First-principles data

Task: estimate the r2SCAN-L result for zirconium trisulfide (space group P21/m).
Answer: volume per atom 21.6 A^3/atom

Task: estimate the r2SCAN meta-GGA result for cadmium tin phosphide chalcopyrite (after r2SCAN+rVV10 structural relaxation).
Answer: ε_inf 10.6
In the lab, it shows an electronic permittivity of 10 (chalcopyrite).